First-principles data

Formula	Space group	Method	Remark	Result
Pr6ZnN4	Cmcm	r2SCAN meta-GGA	4f moments left out; the magnetic order is undecided	largest local moment 0.08 μ_B; J<sub>s</sub> 0.02 T; abs(P(E<sub>F</sub>)) 16 %
maricite-type sodium iron phosphate	-	r2SCAN+rVV10	-	largest local moment 3.36 μ_B; J<sub>s</sub> 0.00 T; min(E<sub>non</sub>-FM) − E<sub>FM</sub> -5 meV per magnetic atom
ThCr2Si2-type LaCo2Si2	I4/mmm	r2SCAN meta-GGA	-	largest local moment 0.78 μ_B; J<sub>s</sub> 0.00 T; abs(P(E<sub>F</sub>)) 0.00 %; min(E<sub>non</sub>-FM) − E<sub>FM</sub> -12 meV per magnetic atom
Sc3Co2In4	P-6	r2SCAN meta-GGA	the magnetic order is undecided	largest local moment 1.10 μ_B; J<sub>s</sub> 0.04 T; abs(P(E<sub>F</sub>)) 35 %; min(E<sub>non</sub>-FM) − E<sub>FM</sub> -15 meV per magnetic atom
Zr6FeAl2	P-62m	r2SCAN meta-GGA	-	largest local moment 1.46 μ_B; J<sub>s</sub> 0.00 T; abs(P(E<sub>F</sub>)) 0.00 %; min(E<sub>non</sub>-FM) − E<sub>FM</sub> -17 meV per magnetic atom
monoclinic Pb<sub>7</sub>NiTi<sub>8</sub>O<sub>24</sub> (lead nickel titanium oxide)	Pm, monoclinic	B3LYP	the magnetic order is undecided	largest local moment 1.63 μ_B; J<sub>s</sub> 0.04 T
PtSi15C16	I-42m	r2SCAN meta-GGA	-	largest local moment 0.35 μ_B; J<sub>s</sub> 0.00 T; min(E<sub>non</sub>-FM) − E<sub>FM</sub> -18 meV per magnetic atom
orthorhombic Y<sub>3</sub>CoO<sub>6</sub> (yttrium cobalt oxide)	Cmc2<sub>1</sub>, orthorhombic	r2SCAN meta-GGA	-	largest local moment 2.71 μ_B; J<sub>s</sub> 0.35 T; min(E<sub>non</sub>-FM) − E<sub>FM</sub> 1 meV per magnetic atom
MnO6Ti2Zn	R3	r2SCAN+U	-	largest local moment 4.13 μ_B; J<sub>s</sub> 0.00 T; min(E<sub>non</sub>-FM) − E<sub>FM</sub> -6 meV per magnetic atom
orthorhombic Sr<sub>2</sub>CuF<sub>6</sub> (strontium copper fluoride)	Cmce, orthorhombic	r2SCAN+U+rVV10	the magnetic order is undecided	largest local moment 0.79 μ_B; J<sub>s</sub> 0.09 T; min(E<sub>non</sub>-FM) − E<sub>FM</sub> 0.0 meV per magnetic atom
Fe4Pt5	I4/mmm	r2SCAN meta-GGA	the magnetic order is undecided	largest local moment 3.34 μ_B; J<sub>s</sub> 1.36 T; abs(P(E<sub>F</sub>)) 52 %; min(E<sub>non</sub>-FM) − E<sub>FM</sub> 2 meV per magnetic atom
MgIrO4	P2/c	DFT (PBEsol)	-	largest local moment 0.48 μ_B; J<sub>s</sub> 0.00 T; abs(P(E<sub>F</sub>)) 0.00 %; min(E<sub>non</sub>-FM) − E<sub>FM</sub> -15 meV per magnetic atom